Simulation summary

Formula & System & Theory & Remark & Portion of the band attributable to the stated motion [%] \\
\hline
α-cristobalite SiO2(101) with 4.9 single silanols per nm² & band of the bend of OH bonded to Si (mixed with the Si-O stretch of OH bonded to Si; motion of the slab's own bonds; the highest in wavenumber of 3 such; one mode per cell) at the reacting site after the step Ta-O-H* + HfCl4 → Ta-O-HfCl3* + HCl (earlier: TaCl5 binds at O-H and loses Cl as HCl, then H2O replaces the grafted group's Cl with OH, releasing HCl (four times)), 1.6 nm² cell & r²SCAN+rVV10 & the product may have lower forms & 47 \\